Computed values

[HSE06 ΔSCF on r2SCAN+rVV10 geometries] Si(111)–OH (one Si–OH bond on each surface Si), Br atom (no bond to the surface; accepting 3 H bonds from O) of reacted HBr (split into Br (with no bond to the surface) and H (on O)), adsorbate coverage of 0.87 per nm² (remark: not checked against measurements; an idealized termination; other products may be lower): chemical shift ΔEb of the bromine 3d5/2 binding energy relative to bromine bonded to hydrogen in HBr vapour = -4.51 eV
[r2SCAN ΔSCF on r2SCAN+rVV10 geometries] bare Cu2O(111) surface, Br atom (bonded to Cu of the surface) of reacted HBr (split into Br (on Cu) and H (on O)), adsorbate coverage of 0.81 per nm² (remark: not checked against measurements; another termination may be more stable; the surface is metastable, as it has a lower form; includes a rearrangement of the slab; other products may be lower): chemical shift ΔEb of the bromine 3d5/2 binding energy relative to bromine bonded to hydrogen in HBr vapour = -3.83 eV, Br 3d5/2 binding-energy shift excluding final-state relaxation, relative to Br bound to H in gaseous HBr = -0.81 eV, final-state contribution to the Br 3d5/2 core-level shift relative to Br bonded to H in gas-phase HBr = -3.02 eV
[PBEsol ΔSCF on r2SCAN+rVV10 geometries] bare C54-TiSi2(001), Br atom (bonded to Ti, and to Ti of the surface; Br-Ti 2.52 Å, Br-surface Ti 2.58 Å; one of 2 alike) of intact adsorbed TiBr4, coverage 0.64 per nm² (remark: not checked against measurements; the thin slab distorts; the surface is metastable, as it has a lower form; partly dissociated, with a bond stretched by over 18%): ΔBE(Br 3d5/2) vs. Br bonded to Ti in TiBr4(g) (adsorbate-free surface work function Φ added) = -2.71 eV
[r2SCAN ΔSCF on r2SCAN+rVV10 geometries] OH-terminated anatase TiO2(001) (4.7 terminal OH nm⁻²), Br atom (in Br3Ti; bonded to Ti; one of 2 alike) of the adsorbed product of the step O-H* + TiBr4 → O-TiBr3* + HBr, adsorbate coverage of 0.78 per nm² (remark: not checked against measurements; the real surface's full reconstruction is left out; the product may have lower forms): chemical shift ΔEb of the bromine 3d5/2 binding energy relative to bromine bonded to titanium in TiBr4 vapour = -2.06 eV, Br 3d5/2 binding-energy shift excluding final-state relaxation, relative to Br bound to Ti in gaseous TiBr4 = -0.94 eV, final-state contribution to the Br 3d5/2 core-level shift relative to Br bonded to Ti in gas-phase TiBr4 = -1.12 eV